## CoGa2Al6 in Immm
r2SCAN results
nearest-neighbour Co–Al distance: 2.36 angstrom
nearest-neighbour Ga–Al distance: 2.60 angstrom

## MgIr6Ga5 in Cmmm
r2SCAN results
CIE 1976 lightness: 74
a* (CIELAB colour): 2
CIE 1976 b* coordinate: 2
C*ab: 3

## C5H5AgClN3O3 in P21212
HSE06 results
theoretical smallest direct band-gap energy Eg,dir: 3.75 eV
theoretical energy gap including spin-orbit interaction: 3.70 eV

## Ca2SiO4 in C2/c
r2SCAN results
theoretical band gap: 5.00 eV

## PtHgSr3O6 in R-3c
r2SCAN results
mean atoms-in-molecules (AIM) charge on Sr: 1.61 e
mean atoms-in-molecules (AIM) charge on Hg: 0.84 e
mean atoms-in-molecules (AIM) charge on Pt: 1.47 e
mean atoms-in-molecules (AIM) charge on O: -1.19 e

## C23H38N2O in C2
r2SCAN+SOC results
magnitude of the valence-band spin splitting: 0.00 meV
spin-orbit-induced spin splitting in the conduction band: 0.00 meV

## Zn3Au13 in P4mm
r2SCAN results
real part ε1 of the complex permittivity for 633 nm light: -15
dielectric loss factor ε″ at 633 nm wavelength: 4.5

## Ti2Mn6Ca7SrO24 in Amm2
r2SCAN+U results
E_form: -2.76 eV per atom